DFT results

Formula  Space group  Case  Theory  Remark  Formation energy [eV]
tetragonal YAsTe  P4/nmm  neutral yttrium-on-tellurium antisite defect, 48 atoms per supercell, pure elements as reference  AM05  doubtful: it includes the strain energy of another functional's geometry  1.08
MgMn2Cl6  C2/m  neutral Cl vacancy (next to 3 Mn), 36-atom cell, from the pure elements  BEEF-vdW  not the ground state; doubtful: it includes the strain energy of another functional's geometry  3.29
tetragonal LaAl<sub>2</sub>Si<sub>2</sub>  I4/mmm  neutral lanthanum vacancy, 45 atoms per supercell, pure elements as reference  r2SCAN+SOC  -  2.71
rhombohedral Zr<sub>2</sub>Ti<sub>2</sub>VC<sub>5</sub>  R-3m  neutral titanium vacancy, 40 atoms per supercell, pure elements as reference  DFT-PBEsol  -  8.55
Cd7STe6  R3m  neutral Te vacancy (site 3 of 6), 42-atom cell, from the pure elements  TM  doubtful: it includes the strain energy of another functional's geometry  2.55
orthorhombic CuIrGeS<sub>4</sub>  Imma  neutral hydrogen in an interstitial position, 28 atoms per supercell, pure elements as reference  PET-OMat-S+D3(BJ) (machine-learned potential)  -  0.80
hexagonal CaPd<sub>6</sub>As<sub>4</sub>  P-6m2  neutral arsenic vacancy (6-fold site), 33 atoms per supercell, pure elements as reference  PET-OMAD-S (machine-learned potential)  -  1.48
tetragonal Zr<sub>2</sub>MnIr<sub>2</sub>NiAl<sub>2</sub>  P-4m2  neutral iridium vacancy (site 2 of 2), 32 atoms per supercell, pure elements as reference  MACE-MPA-0 (machine-learned potential)  -  1.57
tetragonal Sr<sub>2</sub>Rh<sub>4</sub>NiSb<sub>3</sub>  P-4m2  neutral strontium vacancy, 30 atoms per supercell, pure elements as reference  DFT-HSE06  doubtful: it includes the strain energy of another functional's geometry  2.95
hexagonal MoN  P6<sub>3</sub>/mmc  neutral molybdenum vacancy (site 2 of 2), nitrogen-rich, 32 atoms/cell  DFT-PBEsol  -  -0.85
monoclinic SnGeSi<sub>14</sub>  Cm  neutral copper in an interstitial position, 48 atoms per supercell, pure elements as reference  DFT-HSE06  doubtful: it includes the strain energy of another functional's geometry  1.59
SnZnSeTe  -  neutral selenium vacancy in a sheet, 36 atoms per supercell, pure elements as reference  DFT-PBEsol  doubtful  2.94
CuAl<sub>2</sub>O<sub>4</sub> spinel  -  neutral oxygen vacancy, 28 atoms per supercell, pure elements as reference  MACE-MPA-0 (machine-learned potential)  -  3.61
tetragonal Zr<sub>2</sub>Zn<sub>3</sub>  P4/mbm  neutral zinc vacancy (9-fold site), zirconium-rich, 30 atoms/cell  DFT-HSE06  doubtful: it includes the strain energy of another functional's geometry  1.33
rhombohedral Sc<sub>4</sub>AgZn<sub>2</sub>Al  R-3m  neutral zinc vacancy, 32 atoms per supercell, pure elements as reference  optB88-vdW  doubtful: it includes the strain energy of another functional's geometry  1.58
triclinic W<sub>3</sub>MoS<sub>3</sub>Te<sub>5</sub>  P1  neutral tellurium vacancy (site 1 of 5), 24 atoms per supercell, pure elements as reference  r2SCAN+rVV10  -  2.55